Relaxed structures from a DFT study of cleavage through a sheet of Cd on Al sites in the (10-10) plane of AlN (P63mc); wurtzite structure, 1.62 Cd per nm² or 1 per 4 primitive cells of the plane, neutral cell, cut between atomic planes 1.79 Å apart, with Al and N outermost on both sides

They can include metastable forms, forms that only their symmetry keeps from distorting, and reference structures, such as a clean host or a free molecule. Many lattices were held, and may come from another functional. Learned potentials proposed many of the starting structures, and made any amorphous part.

A slab (31 Al, 1 Cd and 32 N atoms), relaxed in r2SCAN with the first 16 atoms held:
64
Lattice="6.2097 -4.9754 0 6.2097 4.9754 0 0 0 21.5" pbc="T T F"
N 6.209 -4.375 9.835
Al 3.104 -2.476 9.835
Al 6.209 -2.476 9.835
Al 9.314 -2.476 9.835
N 3.104 0.6 9.835
N 6.209 0.6 9.835
N 9.314 0.6 9.835
Al 6.209 2.499 9.835
Al 6.209 -4.964 11.628
N 3.104 -1.887 11.628
N 6.209 -1.887 11.628
N 9.314 -1.887 11.628
Al 3.104 0.011 11.628
Al 6.209 0.011 11.628
Al 9.314 0.011 11.628
N 6.209 3.088 11.628
N 3.104 -2.379 6.308
N 6.209 -2.379 6.306
N 9.314 -2.379 6.308
N 6.209 2.597 6.309
Al 6.209 -4.107 6.57
Al 3.105 0.869 6.57
Al 6.209 0.869 6.571
Al 9.314 0.869 6.57
Al 4.657 -1.788 7.027
Al 7.761 -1.788 7.027
Al 4.657 3.188 7.028
Al 7.762 3.188 7.028
N 1.552 0.105 7.105
N 4.657 0.105 7.104
N 7.762 0.105 7.104
N 10.867 0.105 7.105
N 4.657 -1.901 8.978
N 7.761 -1.901 8.978
Al 1.552 -0.029 9.02
Al 4.657 -0.032 9.021
Al 7.762 -0.032 9.021
Al 10.867 -0.029 9.02
N 4.657 3.076 8.982
N 7.761 3.076 8.982
Al 4.674 -2.454 12.532
Al 7.745 -2.454 12.532
N 1.547 0.614 12.527
N 4.661 0.585 12.505
N 7.758 0.585 12.505
N 10.872 0.614 12.527
Al 4.651 2.463 12.463
Al 7.768 2.463 12.463
N 4.57 3.062 14.226
N 7.849 3.062 14.226
N 4.631 -1.797 14.328
N 7.788 -1.797 14.328
Al 1.615 -0.048 14.34
Al 10.804 -0.048 14.34
Al 4.675 0.087 14.409
Al 7.744 0.087 14.409
Al 3.068 2.382 14.937
Al 9.351 2.382 14.937
Al 6.209 2.812 15.04
N 6.209 0.909 15.102
N 3.088 0.633 15.179
N 9.331 0.633 15.179
N 6.209 4.906 15.261
Cd 6.209 -2.856 15.428

A slab (31 Al, 1 Cd and 32 N atoms), relaxed in r2SCAN with the first 16 atoms held:
64
Lattice="6.2097 -4.9754 0 6.2097 4.9754 0 0 0 21.5" pbc="T T F"
N 6.209 -4.375 9.835
Al 3.104 -2.476 9.835
Al 6.209 -2.476 9.835
Al 9.314 -2.476 9.835
N 3.104 0.6 9.835
N 6.209 0.6 9.835
N 9.314 0.6 9.835
Al 6.209 2.499 9.835
Al 6.209 -4.964 11.628
N 3.104 -1.887 11.628
N 6.209 -1.887 11.628
N 9.314 -1.887 11.628
Al 3.104 0.011 11.628
Al 6.209 0.011 11.628
Al 9.314 0.011 11.628
N 6.209 3.088 11.628
N 3.104 -2.382 6.314
N 6.209 -2.382 6.314
N 9.314 -2.382 6.314
N 6.209 2.594 6.314
Al 6.209 -4.11 6.573
Al 3.104 0.866 6.572
Al 6.209 0.866 6.571
Al 9.314 0.866 6.572
Al 4.657 -1.79 7.03
Al 7.761 -1.79 7.03
Al 4.657 3.185 7.031
Al 7.761 3.185 7.031
N 1.552 0.101 7.107
N 4.657 0.101 7.105
N 7.761 0.101 7.105
N 10.866 0.101 7.107
N 4.656 -1.898 8.987
N 7.762 -1.898 8.987
Al 1.551 -0.027 9.022
Al 4.656 -0.028 9.02
Al 7.762 -0.028 9.02
Al 10.867 -0.027 9.022
N 4.657 3.077 8.989
N 7.761 3.077 8.989
Al 4.657 2.466 12.449
Al 7.761 2.466 12.449
Al 4.664 -2.489 12.467
Al 7.754 -2.489 12.467
N 1.551 0.59 12.473
N 4.658 0.589 12.484
N 7.76 0.589 12.484
N 10.867 0.59 12.473
N 4.541 -2.397 14.329
N 7.877 -2.397 14.329
Al 1.57 0.723 14.421
Al 4.639 0.674 14.425
Al 7.779 0.674 14.425
Al 10.849 0.723 14.421
N 4.693 2.585 14.369
N 7.725 2.585 14.369
Al 3.056 -1.622 14.902
Al 9.362 -1.622 14.902
Al 6.209 3.388 14.915
N 6.209 -4.819 15.162
N 3.095 0.103 15.179
N 9.323 0.103 15.179
N 6.209 0.229 15.242
Cd 6.209 -1.837 15.565

A slab (31 Al, 1 Cd and 32 N atoms, net moment 1 μB), relaxed in r2SCAN with the first 16 atoms held:
64
Lattice="6.2097 -4.9754 0 6.2097 4.9754 0 0 0 21.5" pbc="T T F"
N 6.209 -4.375 9.835
Al 3.104 -2.476 9.835
Al 6.209 -2.476 9.835
Al 9.314 -2.476 9.835
N 3.104 0.6 9.835
N 6.209 0.6 9.835
N 9.314 0.6 9.835
Al 6.209 2.499 9.835
Al 6.209 -4.964 11.628
N 3.104 -1.887 11.628
N 6.209 -1.887 11.628
N 9.314 -1.887 11.628
Al 3.104 0.011 11.628
Al 6.209 0.011 11.628
Al 9.314 0.011 11.628
N 6.209 3.088 11.628
N 3.104 -2.381 6.313
N 6.209 -2.382 6.313
N 9.314 -2.381 6.313
N 6.209 2.595 6.313
Al 6.209 -4.109 6.575
Al 3.104 0.866 6.573
Al 6.209 0.867 6.572
Al 9.314 0.866 6.573
Al 4.657 -1.79 7.03
Al 7.761 -1.79 7.03
Al 4.657 3.186 7.031
Al 7.762 3.186 7.031
N 1.552 0.101 7.108
N 4.657 0.102 7.105
N 7.761 0.102 7.105
N 10.866 0.101 7.108
N 4.656 -1.898 8.987
N 7.762 -1.898 8.987
Al 1.551 -0.027 9.023
Al 4.656 -0.028 9.02
Al 7.762 -0.028 9.02
Al 10.867 -0.027 9.023
N 4.657 3.077 8.989
N 7.761 3.077 8.989
Al 4.665 -2.491 12.47
Al 7.753 -2.491 12.47
N 1.551 0.588 12.471
N 4.66 0.591 12.488
N 7.758 0.591 12.488
N 10.867 0.588 12.471
Al 4.658 2.473 12.45
Al 7.761 2.473 12.45
N 4.545 -2.387 14.328
N 7.873 -2.387 14.328
Al 1.576 0.736 14.421
Al 4.616 0.682 14.415
Al 7.802 0.682 14.415
Al 10.842 0.736 14.421
N 4.698 2.586 14.377
N 7.72 2.586 14.377
Al 3.06 -1.617 14.898
Al 9.359 -1.617 14.898
Al 6.209 3.417 14.894
N 6.209 -4.795 15.166
N 3.091 0.106 15.191
N 9.327 0.106 15.191
N 6.209 0.181 15.211
Cd 6.209 -1.91 15.606

A slab (31 Al, 1 Cd and 32 N atoms, net moment 1 μB), relaxed in r2SCAN with the first 16 atoms held:
64
Lattice="6.2097 -4.9754 0 6.2097 4.9754 0 0 0 21.5" pbc="T T F"
N 6.209 -4.375 9.835
Al 3.104 -2.476 9.835
Al 6.209 -2.476 9.835
Al 9.314 -2.476 9.835
N 3.104 0.6 9.835
N 6.209 0.6 9.835
N 9.314 0.6 9.835
Al 6.209 2.499 9.835
Al 6.209 -4.964 11.628
N 3.104 -1.887 11.628
N 6.209 -1.887 11.628
N 9.314 -1.887 11.628
Al 3.104 0.011 11.628
Al 6.209 0.011 11.628
Al 9.314 0.011 11.628
N 6.209 3.088 11.628
N 3.104 -2.379 6.308
N 6.209 -2.38 6.305
N 9.314 -2.379 6.308
N 6.209 2.596 6.308
Al 6.209 -4.107 6.57
Al 3.104 0.868 6.57
Al 6.209 0.869 6.57
Al 9.314 0.868 6.57
Al 4.657 -1.789 7.026
Al 7.761 -1.789 7.026
Al 4.657 3.186 7.027
Al 7.762 3.186 7.027
N 1.552 0.104 7.106
N 4.657 0.104 7.105
N 7.761 0.104 7.105
N 10.866 0.104 7.106
N 4.657 -1.901 8.98
N 7.761 -1.901 8.98
Al 1.552 -0.029 9.019
Al 4.657 -0.032 9.019
Al 7.761 -0.032 9.019
Al 10.867 -0.029 9.019
N 4.657 3.076 8.983
N 7.761 3.076 8.983
Al 4.675 -2.458 12.53
Al 7.744 -2.458 12.53
N 1.548 0.612 12.531
N 4.665 0.588 12.513
N 7.753 0.588 12.513
N 10.87 0.612 12.531
Al 4.651 2.468 12.461
Al 7.767 2.468 12.461
N 4.572 3.057 14.227
N 7.847 3.057 14.227
N 4.629 -1.807 14.329
N 7.789 -1.807 14.329
Al 1.623 -0.049 14.346
Al 10.795 -0.049 14.346
Al 4.632 0.065 14.385
Al 7.787 0.065 14.385
Al 3.072 2.364 14.932
Al 9.347 2.364 14.932
Al 6.209 2.916 15.047
N 6.209 0.916 15.079
N 3.089 0.621 15.201
N 9.329 0.621 15.201
N 6.209 4.908 15.263
Cd 6.209 -2.869 15.43

A periodic cell of the crystal with a sheet of the guest (31 Al, 1 Cd and 32 N atoms), relaxed in r2SCAN with its height free:
64
Lattice="6.2097 -4.9754 0 6.2097 4.9754 0 0 0 10.8509" pbc="T T T"
N 3.108 -1.887 0.904
N 9.311 -1.887 0.904
Al 3.101 0.017 0.906
Al 6.21 0.04 0.94
Al 9.318 0.017 0.906
N 6.21 3.048 0.923
Al 6.21 4.948 0.94
N 6.21 -1.812 1.158
N 1.55 0.595 1.82
N 4.639 0.613 1.823
N 7.781 0.613 1.823
N 10.87 0.595 1.82
Al 4.648 2.501 1.822
Al 7.771 2.501 1.822
Al 4.643 -2.475 1.858
Al 7.777 -2.475 1.858
N 4.637 -1.888 3.65
N 7.782 -1.888 3.65
Al 1.553 0.016 3.624
Al 4.653 0.009 3.619
Al 7.766 0.009 3.619
Al 10.867 0.016 3.624
N 4.664 3.093 3.611
N 7.756 3.093 3.611
N 6.21 -4.371 4.527
Al 6.21 -2.469 4.524
N 3.105 0.603 4.522
N 6.21 0.599 4.517
N 9.314 0.603 4.522
Al 3.122 2.499 4.52
Al 6.21 2.502 4.518
Al 9.297 2.499 4.52
Al 6.21 -4.957 6.327
N 3.082 -1.882 6.293
N 6.21 -1.889 6.326
N 9.337 -1.882 6.293
Al 3.107 0.013 6.317
Al 6.21 0.015 6.32
Al 9.312 0.013 6.317
N 6.21 3.097 6.315
Al 4.629 -2.473 7.193
Al 7.79 -2.473 7.193
N 1.557 0.597 7.236
N 4.659 0.617 7.214
N 7.761 0.617 7.214
N 10.862 0.597 7.236
Al 4.661 2.506 7.215
Al 7.759 2.506 7.215
N 4.451 -1.806 8.905
N 7.969 -1.806 8.905
Al 1.577 -0.026 9.023
Al 4.637 0.047 9.018
Al 7.782 0.047 9.018
Al 10.842 -0.026 9.023
N 4.672 3.052 9.027
N 7.747 3.052 9.027
N 6.21 -4.638 9.957
Cd 6.21 -2.453 9.963
N 3.091 0.609 9.958
N 6.21 0.577 9.956
N 9.328 0.609 9.958
Al 3.125 2.501 9.951
Al 6.21 2.501 9.958
Al 9.294 2.501 9.951

A periodic cell of the crystal with a sheet of the guest (31 Al, 1 Cd and 32 N atoms, net moment 1 μB), relaxed in r2SCAN with its height free:
64
Lattice="6.2097 -4.9754 0 6.2097 4.9754 0 0 0 10.8521" pbc="T T T"
N 3.109 -1.885 0.897
N 9.313 -1.885 0.897
Al 3.106 0.016 0.9
Al 6.211 0.031 0.939
Al 9.316 0.016 0.9
N 6.211 3.056 0.907
Al 6.211 4.954 0.954
N 6.211 -1.825 1.154
N 1.555 0.596 1.816
N 4.643 0.614 1.818
N 7.779 0.614 1.818
N 10.868 0.596 1.816
Al 4.648 2.502 1.814
Al 7.774 2.502 1.814
Al 4.642 -2.474 1.854
Al 7.781 -2.474 1.854
N 4.638 -1.887 3.645
N 7.785 -1.887 3.645
Al 1.556 0.017 3.62
Al 4.655 0.01 3.615
Al 7.767 0.01 3.615
Al 10.866 0.017 3.62
N 4.667 3.094 3.603
N 7.756 3.094 3.603
N 6.211 -4.369 4.521
Al 3.087 -2.474 4.514
Al 6.211 -2.467 4.52
N 3.108 0.605 4.516
N 6.211 0.599 4.514
N 9.315 0.605 4.516
Al 3.125 2.501 4.514
Al 6.211 2.502 4.512
Al 6.211 -4.957 6.319
N 3.081 -1.882 6.287
N 6.211 -1.889 6.323
N 9.342 -1.882 6.287
Al 3.111 0.012 6.309
Al 6.211 0.015 6.318
Al 9.312 0.012 6.309
N 6.211 3.097 6.308
Al 4.627 -2.472 7.189
Al 7.795 -2.472 7.189
N 1.559 0.596 7.227
N 4.66 0.618 7.212
N 7.763 0.618 7.212
N 10.863 0.596 7.227
Al 4.664 2.508 7.211
Al 7.758 2.508 7.211
N 4.445 -1.818 8.9
N 7.978 -1.818 8.9
Al 1.598 -0.023 9.008
Al 4.635 0.034 9.012
Al 7.787 0.034 9.012
Al 10.824 -0.023 9.008
N 4.686 3.059 9.028
N 7.737 3.059 9.028
Al 3.132 2.503 9.943
Al 9.29 2.503 9.943
N 6.211 -4.638 9.95
Cd 6.211 -2.415 9.952
N 3.097 0.611 9.954
N 6.211 0.562 9.951
N 9.325 0.611 9.954
Al 6.211 2.484 9.95
